Computed values

Formula; Space group; Method; Result
La4CuGa; P21/m; r²SCAN; "main component Vzz of the EFG tensor at Cu 8.17 ×10²¹ V/m²; electric field gradient asymmetry η at the copper nucleus 0.34; size of the Cu NMR quadrupolar coupling CQ 43.4 MHz; frequency of the uppermost Cu NQR line 22.1 MHz; main component Vzz of the EFG tensor at Ga -2.14 ×10²¹ V/m²; electric field gradient asymmetry η at the gallium nucleus 0.72"
ordered BeSiAs1.5P0.5; C2; r²SCAN; "main component Vzz of the EFG tensor at P -6.78 ×10²¹ V/m²; electric field gradient asymmetry η at the phosphorus nucleus 0.79"
Ba8Bi3SbBr4; R-3m; r2SCAN+rVV10; "main component Vzz of the EFG tensor at Bi 14.0 ×10²¹ V/m²; electric field gradient asymmetry η at the bismuth nucleus 0.04; size of the Bi NMR quadrupolar coupling CQ 143 MHz; frequency of the uppermost Bi NQR line 23.9 MHz; main component Vzz of the EFG tensor at Sb 6.24 ×10²¹ V/m²; electric field gradient asymmetry η at the antimony nucleus 0.00"
Ti2Sn; Cmcm; r²SCAN; "main component Vzz of the EFG tensor at Sn -3.86 ×10²¹ V/m²; electric field gradient asymmetry η at the tin nucleus 0.90"
Sc8CO3N4; R-3m; r²SCAN; "main component Vzz of the EFG tensor at C -0.19 ×10²¹ V/m²; electric field gradient asymmetry η at the carbon nucleus 0.00; main component Vzz of the EFG tensor at O 1.08 ×10²¹ V/m²; electric field gradient asymmetry η at the oxygen nucleus 0.65; size of the O NMR quadrupolar coupling CQ 0.671 MHz; frequency of the uppermost O NQR line 0.188 MHz"
La3Ni6Ga2; Im-3m; r²SCAN; "main component Vzz of the EFG tensor at La 18.6 ×10²¹ V/m²; electric field gradient asymmetry η at the lanthanum nucleus 0.00; size of the La NMR quadrupolar coupling CQ 92.5 MHz; frequency of the uppermost La NQR line 19.8 MHz; main component Vzz of the EFG tensor at Ni -2.57 ×10²¹ V/m²; electric field gradient asymmetry η at the nickel nucleus 0.27"
Hf3Mo2Pt; P-3m1; r²SCAN; "main component Vzz of the EFG tensor at Mo 2.08 ×10²¹ V/m²; electric field gradient asymmetry η at the molybdenum nucleus 0.00; size of the Mo NMR quadrupolar coupling CQ 1.11 MHz; frequency of the uppermost Mo NQR line 0.332 MHz"
Mn2Co2Pd2GaAl; P-4m2; r²SCAN; "main component Vzz of the EFG tensor at Co 0.20 ×10²¹ V/m²; electric field gradient asymmetry η at the cobalt nucleus 0.14; size of the Co NMR quadrupolar coupling CQ 2.03 MHz; frequency of the uppermost Co NQR line 0.434 MHz; main component Vzz of the EFG tensor at Al -0.04 ×10²¹ V/m²"